Calculated properties

crystal, symmetry, theory, result
Al(SH)S, #36, r2SCAN+rVV10, hole DOS mass mdh 1.7 m0; effective density of states for holes at T = 300 K 5.5e+19 cm^-3; E(VB) − E(VB−1) 0.63 eV
ScNbNi2Sn2, #31, r2SCAN, hole effective mass along the a axis 0.51 m0; hole effective mass along the c axis 1.3 m0; b-axis hole effective mass 5.2 m0